Relaxed structures from a DFT study of the aqueous cleavage of the Si-O bond of Si(OSiH3)F2-OSiH3 (a cluster model of SiO2) by HF2⁻; 4 further explicit waters

They can include metastable forms and fragments. Learned potentials proposed many of the starting structures.

The reactants' complex (4 F, 15 H, 6 O and 3 Si atoms, charge -1, singlet), relaxed in B3LYP-D4 in a continuum of water:
28
pbc="F F F"
F -0.918 2.788 3.089
Si -0.704 1.7 1.919
F -0.222 2.644 0.723
O 0.454 0.746 2.477
Si 1.194 -0.735 2.37
O -2.162 1.073 1.704
Si -3.017 -0.178 1.025
F -0.352 0.073 -0.075
F 1.235 2.228 -2.958
O 2.515 -1.699 -1.901
O -1.384 1.36 -2.217
O -0.002 -2.323 -1.023
O 1.882 0.838 -1.134
H 0.193 -1.806 2.192
H 2.183 -0.745 1.274
H 1.895 -0.926 3.662
H -4.338 -0.152 1.699
H -2.365 -1.476 1.296
H -3.216 0.037 -0.421
H 2.548 -1.832 -2.86
H 1.623 -2.03 -1.623
H 2.227 -0.031 -1.47
H -1.063 0.881 -1.418
H -0.572 1.744 -2.596
H -0.19 -1.432 -0.619
H -0.018 -2.945 -0.281
H 1.029 0.587 -0.672
H 1.547 1.611 -2.162

The products' complex (4 F, 15 H, 6 O and 3 Si atoms, charge -1, singlet), relaxed in B3LYP-D4 in a continuum of water:
28
pbc="F F F"
F -3.136 -0.154 -1.202
Si -2.422 0.582 0.146
F -3.699 1.59 0.268
O -1.086 1.03 -0.729
Si -0.597 0.706 -2.285
O 0.62 -1.887 0.437
Si -0.38 -3.157 0.103
F -2.479 -0.846 0.94
F -1.759 1.291 1.545
O 0.445 -0.155 2.423
O 0.542 3.076 0.36
O 2.708 -0.575 -0.727
O 2.479 1.328 1.311
H -1.549 1.276 -3.266
H 0.718 1.368 -2.441
H -0.454 -0.749 -2.504
H -1.092 -3.605 1.325
H 0.474 -4.26 -0.404
H -1.369 -2.817 -0.948
H 1.876 2.013 0.938
H -0.342 0.395 2.24
H 0.464 -1.272 1.215
H 2.643 0.706 0.565
H 0.787 3.585 -0.427
H 1.975 -1.138 -0.379
H 3.503 -1.124 -0.655
H 1.208 0.4 2.119
H -0.08 2.391 0.032

An intermediate (4 F, 15 H, 6 O and 3 Si atoms, charge -1, singlet), relaxed in B3LYP-D4 in a continuum of water:
28
pbc="F F F"
F 2.952 0.642 1.211
Si 1.769 -0.124 0.371
F 0.653 0.989 0.962
O 0.925 -1.383 1.068
Si 1.239 -3.009 1.167
O 1.437 0.34 -1.2
Si 2.099 -0.144 -2.646
F 2.972 -1.224 -0.199
F -2.456 -0.404 -1.399
O -1.758 3.187 0.336
O -2.524 1.472 2.308
O -1.034 1.497 -1.607
O -1.875 -0.954 1.244
H 2.513 -3.266 1.878
H 1.272 -3.635 -0.175
H 0.122 -3.592 1.946
H 1.883 -1.589 -2.881
H 1.386 0.63 -3.69
H 3.544 0.173 -2.707
H -0.125 1.184 -1.384
H -2.532 3.722 0.104
H -2.058 2.601 1.081
H -2.27 0.575 1.965
H -1.997 1.593 3.112
H -1.832 0.44 -1.501
H -1.29 2.151 -0.897
H -2.118 -0.836 0.302
H -0.898 -1.034 1.233

An intermediate (4 F, 15 H, 6 O and 3 Si atoms, charge -1, singlet), relaxed in B3LYP-D4 in a continuum of water:
28
pbc="F F F"
F -0.308 -1.134 -2.429
Si 0.717 -0.511 -1.199
F 1.709 0.056 0.051
O 0.321 1.149 -1.644
Si -0.566 1.708 -2.897
O -0.676 -0.57 -0.054
Si -2.073 -1.424 -0.208
F 2.035 -0.542 -2.279
F 1.11 -2.142 -0.735
O 1.102 -0.341 3.39
O 1.281 -2.613 1.916
O 0.675 2.833 0.438
O -0.467 1.01 1.868
H -1.996 1.311 -2.819
H -0.035 1.277 -4.217
H -0.509 3.194 -2.845
H -2.977 -0.867 -1.245
H -2.771 -1.329 1.102
H -1.833 -2.857 -0.504
H -0.582 0.331 1.066
H 1.199 -1.179 2.862
H 0.19 0.554 2.509
H 1.189 -2.431 0.952
H 0.551 -3.215 2.128
H 0.591 2.272 -0.382
H 0.136 3.621 0.272
H -0.011 1.814 1.439
H 1.997 0.024 3.463

An intermediate (4 F, 15 H, 6 O and 3 Si atoms, charge -1, singlet), relaxed in B3LYP-D4 in a continuum of water:
28
pbc="F F F"
F -0.387 -1.037 -2.399
Si 0.735 -0.409 -1.278
F 1.718 0.14 -0.03
O 0.241 1.224 -1.62
Si -0.733 1.825 -2.79
O -0.679 -0.547 -0.009
Si -2.084 -1.454 -0.171
F 1.974 -0.391 -2.416
F 1.137 -2.028 -0.843
O 1.195 -0.536 3.41
O 1.036 -2.724 1.775
O 0.684 2.922 0.491
O -0.534 0.968 1.96
H -2.148 1.401 -2.628
H -0.282 1.443 -4.153
H -0.684 3.307 -2.681
H -2.996 -0.85 -1.164
H -2.718 -1.422 1.168
H -1.747 -2.841 -0.543
H -0.615 0.102 0.832
H 1.21 -1.336 2.825
H 2.102 -0.195 3.395
H 1.71 -3.406 1.912
H 1.105 -2.482 0.824
H 0.138 3.703 0.317
H 0.575 2.346 -0.308
H -0.081 1.761 1.577
H 0.13 0.516 2.545

An intermediate (4 F, 15 H, 6 O and 3 Si atoms, charge -1, singlet), relaxed in B3LYP-D4 in a continuum of water:
28
pbc="F F F"
F -1.551 1.946 -1.829
Si -0.978 0.422 -1.391
F -2.53 -0.091 -0.991
O 0.667 0.861 -1.565
Si 1.74 0.947 -2.785
O -0.803 1.005 0.379
Si 0.386 2.093 0.871
F -1.122 -0.166 -2.967
F -1.787 -0.255 2.154
O 0.58 -1.13 3.003
O -1.98 -2.554 0.877
O 1.772 -1.505 0.583
O -0.416 -1.273 -0.834
H 2.993 1.537 -2.25
H 1.258 1.806 -3.9
H 2.057 -0.395 -3.342
H 1.724 1.477 0.961
H -0.04 2.494 2.235
H 0.393 3.277 -0.008
H -2.884 -2.731 0.576
H -1.301 0.443 1.165
H -0.321 -0.794 2.77
H -2.043 -1.743 1.444
H -1.065 -1.8 -0.279
H 2.397 -0.782 0.422
H 1.41 -1.337 1.493
H 0.468 -1.317 -0.346
H 0.976 -0.436 3.551

An intermediate (4 F, 15 H, 6 O and 3 Si atoms, charge -1, singlet), relaxed in B3LYP-D4 in a continuum of water:
28
pbc="F F F"
F 1.558 -1.903 1.441
Si 0.08 -1.484 0.704
F -0.645 -2.837 1.419
O 0.406 -2.296 -0.762
Si 1.18 -1.944 -2.147
O 0.759 0.062 0.229
Si 2.182 0.756 0.677
F -1.472 -0.959 0.19
F -1.695 3.087 0.156
O -0.998 1.934 2.492
O -0.622 1.658 -1.391
O -2.442 -0.19 -2.197
O -0.364 -0.61 2.413
H 0.545 -0.823 -2.89
H 2.607 -1.587 -1.926
H 1.139 -3.147 -3.018
H 2.197 2.11 0.065
H 2.294 0.91 2.149
H 3.367 0.014 0.182
H -1.223 2.443 -0.571
H -0.102 1.027 -0.813
H -1.25 2.373 1.647
H -1.301 1.083 -1.831
H -0.624 0.365 2.386
H -2.134 -0.741 -2.932
H -2.145 -0.655 -1.385
H -1.065 -1.077 2.895
H -0.233 2.433 2.818
